[r2SCAN+rVV10] F4̄3m CdS(111)A/P4̄2₁m AgYTe₂(101): work of separation = 0.86 J/m², smallest cross-interface atomic separation = 2.52 Å, dipole potential step across the interface = -0.34 eV
[DFT-r2SCAN] 4H-SiC channel with an a-Si₀.₉La₀.₁O₁.₁₉N₀.₅₁ dielectric (remark: a learned potential made the glass): dielectric film density = 2.870 g/cm³, insulator's high-frequency relative permittivity ε∞ = 2.821